Task: estimate the RPBE//rev-vdW-DF2 result for W(110) with adsorbed C2H4 (remark: the same calculation in rev-vdW-DF2 missed its lab check).
Answer: adsorption energy E_ads (negative = bound) -1.05 eV and E_f (vs. CH4(g), H2(g)) 1.37 eV